DFT results

Q: What does r2SCAN give for Ba2Ca7Se3Te6 (space group Cm)?
A: The average volume per atom is 32.8 Å³/atom.

Q: What does PBEsol give for a Cu dopant on a B site in w-BN (space group P63mc, hexagonal) (site fraction 1/24)?
A: The total spin magnetic moment of the cell is 2 μ_B and the maximum atom-resolved spin moment is 0.624 μ_B.

Task: estimate the SOGGA result for Mo_Ta in half-Heusler TaCoSn (sublattice concentration 1/8) (remark: doubtful).
Answer: total spin magnetic moment of the cell 0.137 μ_B and maximum atom-resolved spin moment 0.014 μ_B

Q: What does r2SCAN give for Cu substituting for Fe in D019 Fe3Ga (space group P63/mmc) (1 in 18)?
A: The density of states within about 0.4 eV of the Fermi energy is 0.582 states/eV per atom, the spin polarisation near the Fermi level is -41.06 %, the total spin magnetic moment of the cell is 42.95 μ_B and the maximum atom-resolved spin moment is 2.716 μ_B.

Task: estimate the TM result for Ti₅SeS₃ (space group Cm, No. 8) (remark: doubtful: it includes the strain energy of another functional's geometry).
Answer: excess enthalpy over a mechanical mixture of I4/m Ti₅Se₄ and I4/m Ti₅S₄ 1.409 meV atom⁻¹

Task: estimate the SCAN+rVV10 result for the (100) surface plane of Y₂Pt₂In (space group P4/mbm, No. 127) (3.8-Å-thick slab) (remark: doubtful: it includes the strain energy of another functional's geometry).
Answer: γ_surf 1.57 J m⁻²

Task: estimate the r2SCAN result for K2PdTe2 (space group Immm).
Answer: ΔEf -0.95 eV per atom

Q: What does HSE06 give for neutral Hᵢ in Mo₂Si₃C₅ (space group Cm, No. 8) (30-atom simulation cell) (remark: doubtful: the average over energy may be far from the value at the Fermi level itself, and can even change the other way)?
A: The density of states within about 0.4 eV of the Fermi energy is 0.203 states/eV per atom.